{"compound": "SiO2", "space_group": "P6_322", "method": "PBEsol", "lattice parameter a [angstrom]": 5.064, "unit-cell edge length c [angstrom]": 8.602, "lab value": "a = 5.01 Å (β-tridymite (intermediate))"}